DFT results

orthorhombic CuTi₂N (001) surface in Cmcm, No. 63 by DFT (r2SCAN) -> electron work function 3.90 eV
cubic Zn₃HgSe₄ in P4̄3m, No. 215 by DFT (r2SCAN) -> bulk modulus K 61 GPa
orthorhombic InAsSe in Pnma, No. 62 by hybrid DFT (HSE06) -> computed minimum direct band gap 1.20 eV, computed electronic band gap E_g with SOC included 1.18 eV
PbBi2Po2S2 in R-3m by r2SCAN+rVV10 -> calculated density 8.47 g/cm^3, energy relative to the most stable decomposition products -1 meV/atom, energy of cohesion 3.13 eV/atom
hexagonal Pd₇B₃ (0001) surface in P6₃mc, No. 186 by RPBE -> γ_surf 1.20 J m⁻²
ZnGa3ON3 in P1 by hybrid DFT (HSE06) -> computed minimum direct band gap 2.61 eV, computed electronic band gap E_g with SOC included 2.61 eV
hexagonal GaZr₄C₃ in P6₃/mmc, No. 194 by DFT (PBEsol) -> average volume per atom 14.7 Å3/atom
orthorhombic NiDySi₂ (001) surface in Cmcm, No. 63, spin-paired calculation by DFT (r2SCAN) -> electron work function 4.16 eV
TiV in P21/m by r2SCAN+rVV10 -> largest atomic magnetic moment 1.91 Bohr magnetons, μ_0M 0.00 T, Fermi-level spin polarization magnitude 0.00 %
hexagonal Sn₃AlZr₅ in P6₃/mcm, No. 193 by DFT (r2SCAN) -> formation energy per atom -0.66 eV/atom
hexagonal Ga₂Pt₃Na in P6/mmm, No. 191 by DFT (r2SCAN) -> shear modulus 63 GPa, elastic modulus (E) 163 GPa
Mg8Ge7SiAs12P4 in P1 by r2SCANh -> formation energy per atom -0.39 eV/atom